- triclinic Ta2CrO5N (space group P1, #1): r²SCAN+U magnitude of the spin contribution to the chromium magnetic moment in the presence of SOC 2.44 μ_B
- SrCrRhP2 (space group I-4m2): r²SCAN ⟨q_Bader⟩(Sr) 1.45 e, ⟨q_Bader⟩(Cr) 0.92 e, ⟨q_Bader⟩(Rh) -0.43 e, ⟨q_Bader⟩(P) -0.97 e
- Na4Y3BiO8 (space group R-3m): r²SCAN ⟨q_Bader⟩(Na) 0.87 e, ⟨q_Bader⟩(Y) 2.16 e, ⟨q_Bader⟩(Bi) 1.77 e, ⟨q_Bader⟩(O) -1.46 e
- monoclinic NpTlRb2Se4 (space group P2/m, #10): r²SCAN+rVV10 ⟨q_Bader⟩(Rb) 0.79 e, ⟨q_Bader⟩(Tl) 0.75 e, ⟨q_Bader⟩(Np) 1.86 e, ⟨q_Bader⟩(Se) -1.05 e
- monoclinic Mn4MoV (space group C2, #5): r²SCAN logarithmic volume derivative of the magnetic moment 2.01, K 95.3 GPa
- tetragonal PdCoZr4 (space group P4/mcc, #124): r²SCAN unscreened Drude plasma energy 2.45 eV, lowest bulk plasmon energy 15.80 eV, localised surface plasmon Q factor (−ε_1/ε_2) for 633 nm light 0.34, solar absorptance α_s (opaque) 36 %, visible transmittance T_vis at a film thickness of 10 nm 23 %, width of the energy range where the principal components of Re ε differ in sign 0.00 eV
- orthorhombic VSrCsF6 (space group Imma, #74): r²SCAN+U heat of formation -3.5 eV per atom
- tetragonal MnK2CsBr5 (space group I4/mcm, #140): r²SCAN+U+rVV10 shifted to the HSE06 gap long-wavelength limit of the optical refractive index n_∞ 1.73, electronic dielectric constant 2.98, refractive index at 589 nm 1.76, long-wavelength Δn 0.019, birefringence Δn at 589 nm 0.021, Abbe number 34
- tetragonal Cs5Se3 (space group I4/m, #87): r²SCAN+rVV10 n(Cs 5p) per atom summed over filled states 6.0, barycentre of the filled part of the Cs 5p band referenced to the valence band edge E_v -8.64 eV, n(Se 4p) per atom summed over filled states 5.2, barycentre of the filled part of the Se 4p band referenced to the valence band edge E_v -0.73 eV
- monoclinic C4H12N2O13Si6 (space group C2/c, #15): r²SCAN+rVV10 energy above the convex hull 57 meV atom⁻¹, cohesive energy (E_coh) 5.26 eV per atom, density ρ 2.12 g/cm^3
- monoclinic In3Hg4Li4 (space group P2/m, #10): r²SCAN ω_p 5.89 eV, root-mean-square Fermi velocity 9.37 ×10⁵ m/s, ρλ 14.2 ×10⁻¹⁶ Ω m², lowest Drude plasma frequency 5.37 eV, highest plasma frequency ω_p in any direction 6.27 eV, ρλ along the most favorable axis 12.7 ×10⁻¹⁶ Ω m²
- Sr2RhPd3Sn4 (space group P-4m2): r²SCAN ω_p 4.64 eV, root-mean-square Fermi velocity 6.01 ×10⁵ m/s, ρλ 14.4 ×10⁻¹⁶ Ω m², lowest Drude plasma frequency 3.07 eV, highest plasma frequency ω_p in any direction 5.25 eV, ρλ along the most favorable axis 11.0 ×10⁻¹⁶ Ω m²
- tetragonal CuPt2Mg (space group I4/mmm, #139): r²SCAN Mg–Pt nearest-neighbor distance 2.70 Å, Pt–Cu nearest-neighbor distance 2.70 Å
- monoclinic SnCr2Cs3Cl9 (space group C2, #5): r²SCAN+U+rVV10 Cr local moment 3.45 μ_B
- tetragonal CoLi4H6 (space group P4/mnc, #128): r²SCAN real part ε_1 of the complex permittivity for 633 nm light -0.37, imaginary permittivity ε″ at 633 nm 1.0
- triclinic V3NiO8 (space group P1, #1): r²SCAN+U shear modulus 62.1 GPa, Young modulus 164 GPa, Poisson's ratio σ 0.32, density ρ 4.12 g/cm^3, K 148 GPa, A^U 0.16